{"compound": "clean p(2×2) Ge(100) with tilted (buckled) surface dimers and adsorbed HCHO", "system": "coverage 0.78 × 10¹⁴ cm⁻², molecular state", "method": "r2SCAN+rVV10", "shortest bond from adsorbate C to surface Ge [Å]": 2.05, "shortest bond from adsorbate O to surface Ge [Å]": 1.84, "largest change in C-O bond length on adsorption [Å]": 0.225, "largest change in C-H bond length on adsorption [Å]": -0.016}